Task: estimate the MACE-MPA-0 (machine-learned potential) result for ZrTiGe in Ima2, No. 46.
Answer: bulk modulus 112 GPa

Task: estimate the DFT-HSE06 result for CaAuZn2Sn in I4mm.
Answer: bulk modulus 62 GPa

Task: estimate the MACE-MPA-0 (machine-learned potential) result for Ta2S5 in C2/m, No. 12.
Answer: bulk modulus 32 GPa

Q: What does MACE-MPA-0 (machine-learned potential) give for Zr3C2N in P-3m1?
A: The bulk modulus is 264 GPa.

Task: estimate the DFT-PBEsol result for Cu2MgSiTe4 in I-42m, No. 121.
Answer: bulk modulus 54 GPa

Task: estimate the MACE-MPA-0 (machine-learned potential) result for Ag3SbO4 in P-43n.
Answer: bulk modulus 72 GPa

Task: estimate the PET-OMAD-S (machine-learned potential) result for wurtzite ZnSe in P63mc (at 3 GPa).
Answer: bulk modulus 74 GPa
Experimentally, ZnSe (F-43m) at ambient pressure has a bulk modulus of 64.57 GPa.

Task: estimate the MACE-MPA-0 (machine-learned potential) result for AgNbZr2 in P4/mmm, No. 123.
Answer: bulk modulus 104 GPa

Task: estimate the DFT (LDA) result for GaSeI in C2/m, No. 12.
Answer: bulk modulus 18 GPa

Task: estimate the PET-OMAD-S (machine-learned potential) result for Ga2AlCo3 in P-3m1, No. 164.
Answer: bulk modulus 182 GPa

Q: What does DFT-PBEsol give for Au4Sc2YLaSi4 in C2/m, No. 12?
A: The bulk modulus is 110 GPa.

Q: What does DFT-r2SCAN give for Al4InN2As3 in R3m, No. 160?
A: The bulk modulus is 94 GPa.

Q: What does DFT-PBEsol give for Zn3Mg3S2Te4 in Cm, No. 8?
A: The bulk modulus is 48 GPa.

Task: estimate the PET-OMat-S (machine-learned potential) result for Hg2BeSe2Te in Imm2, No. 44.
Answer: bulk modulus 45 GPa

Q: What does DFT-HSE06 give for Pb2SiGeC2 in P3m1, No. 156?
A: The bulk modulus is 50 GPa.

Q: What does DFT-PBEsol give for V6PtAl in Pm-3?
A: The bulk modulus is 208 GPa.

Task: estimate the DFT-PBEsol result for Al2Ga3InN6 in P-4m2, No. 115.
Answer: bulk modulus 182 GPa

Q: What does DFT-PBEsol give for GeSi5C6 in Pmm2, No. 25?
A: The bulk modulus is 215 GPa.

Task: estimate the PET-MAD-S 1.6 (machine-learned potential) result for Sc5LuN6 in P-3m1, No. 164.
Answer: bulk modulus 194 GPa

Task: estimate the DFT-PBEsol result for Pt2FeV in P4/mmm, No. 123 (remark: doubtful).
Answer: bulk modulus 235 GPa

Task: estimate the PET-OMat-S (machine-learned potential) result for Cu2W3 in I4/mmm, No. 139.
Answer: bulk modulus 225 GPa

Q: What does PET-OMAD-S (machine-learned potential) give for K2HfWO6 in Fm-3m?
A: The bulk modulus is 179 GPa.

Q: What does DFT-HSE06 give for HfMnCoRh in F-43m?
A: The bulk modulus is 155 GPa.

Q: What does GFN1-xTB (tight binding) give for Ag2SeI4 in I4/m, No. 87?
A: The bulk modulus is 12 GPa.